First-principles data

## Al3Y (P63/mmc), antisite disorder, long-range order parameter 0.00, where 1 is ordered and 0 random
PBEsol results
remark: the lattice partly rebuilt itself on relaxing; a cell changed shape, which a film might not allow
shortest distance from Y to the nearest Y: 3.20 Å
shortest distance from Y to the nearest Al: 2.80 Å
shortest distance from Al to the nearest Al: 2.48 Å